Compound  Symmetry  Case  Method  Remark  Result
hexagonal ordered Sn0.25Ge0.75  P63mc, No. 186  -  PBE  -  DOS near E_F (about ±0.4 eV) 0.100 states/eV per atom
orthorhombic TiRuSi  Pnma, No. 62  Si-site Al, 25% Al  PBEsol  doubtful: the average over energy may be far from the value at the Fermi level itself, and can even change the other way  DOS near E_F (about ±0.4 eV) 0.594 states/eV per atom
monoclinic Ti6CN5  P2/m, No. 10  -  BLYP  -  DOS near E_F (about ±0.4 eV) 0.390 states/eV per atom
orthorhombic Sr2Cu6P5  Fmmm, No. 69  -  PBE+D3  -  DOS near E_F (about ±0.4 eV) 0.210 states/eV per atom
rhombohedral ordered Hf0.6Zr0.4N  R-3m, No. 166  N-site O (next to 6 Hf), 6.67% O  rev-vdW-DF2  -  DOS near E_F (about ±0.4 eV) 0.316 states/eV per atom
YAgAu3In  R3m  -  LDA  -  DOS near E_F (about ±0.4 eV) 0.208 states/eV per atom
SnSi2Ge3  P3m1  -  r2SCAN  -  DOS near E_F (about ±0.4 eV) 0.054 states/eV per atom
WVS2Se2  P3m1  -  r2SCAN+D3(BJ)  -  DOS near E_F (about ±0.4 eV) 0.186 states/eV per atom; spin polarization ratio near the Fermi energy -43.51 %; highest spin moment of any atom 1.034 μ_B
monoclinic HfZr4CN4  C2/m, No. 12  -  PBE  -  DOS near E_F (about ±0.4 eV) 0.277 states/eV per atom
orthorhombic TiMoSi4  F222, No. 22  -  PBE  -  DOS near E_F (about ±0.4 eV) 0.376 states/eV per atom
trigonal Co2NiAg  P3m1, No. 156  Ni-site Cu (site 2 of 2), 25% Cu  PBEsol  doubtful  DOS near E_F (about ±0.4 eV) 1.041 states/eV per atom; spin polarization ratio near the Fermi energy -66.73 %; net spin magnetisation per cell 15.38 μ_B
TaNb7N8  Pmm2  -  PBE  -  DOS near E_F (about ±0.4 eV) 0.201 states/eV per atom